Simulation summary

Crystal	Space group	Case	Theory	Result
tetragonal Ti2CrZn	P4/mmm, #123	-	MACE-MPA-0 (machine-learned potential)	lowest optical phonon at the zone centre (negative if imaginary) 115.4 cm⁻¹
Sr2SnH8	C2/m	+2% biaxial strain in the (001) plane	DFT-r2SCAN	volume 15.1 Å³/atom
hexagonal PtCu6Al	P-6m2, #187	-	PET-OMat-S (machine-learned potential)	lowest optical phonon at the zone centre (negative if imaginary) 83.31 cm⁻¹
orthorhombic MoNiAg2Al6	Amm2, #38	-	DFT-r2SCAN	longest distance from Ni to its first shell of neighbours 2.854 Å